Compound & Space group & Functional & Remark & Energy of mixing from TiNb2Mn3 and TiTa2Mn3 in the P4/mmm structure [meV/atom] \\
\hline
TiTaNbMn$_{3}$ & I4/mmm & GAM & doubtful: it includes the strain energy of another functional's geometry & 1.416 \\